Computed values

Q: What does B2GP-PLYP-D3(BJ)//ωB97X-D3(BJ) give for the gas-phase dissociative electron attachment e⁻ + HCOOMe → O2CH⁻ + CH3 (parent molecule: methyl formate) (remark: not checked against measurements)?
A: The thermochemical threshold energy at 0 K is 0.27 eV.

Task: estimate the ωB97M-V//ωB97X-D3(BJ) result for the gas-phase ion-pair formation e⁻ + SnCl2(PMe3) → SnCl2⁻ + PMe3⁺ + e⁻ (remark: not checked against measurements).
Answer: thermochemical threshold energy at 0 K 7.27 eV

Q: What does CCSD(T)//ωB97X-D3(BJ) give for gas-phase dissociative attachment (e + CHF$_2$CF$_2$CH$_2$F → H + CHF$_2$CF$_2$CHF⁻, anion made up of weakly associated fragments) (parent molecule: 1,1,2,2,3-pentafluoropropane) (remark: not checked against measurements)?
A: The thermochemical threshold energy at 0 K is 1.73 eV.

Q: What does B2GP-PLYP-D3(BJ)//ωB97X-D3(BJ) give for the gas-phase dissociative ionization e⁻ + HfCl3(SMe) → HfCl2(SMe)⁺ (rearranged) + Cl + 2 e⁻ (remark: not checked against measurements)?
A: The thermochemical threshold energy at 0 K is 12.49 eV.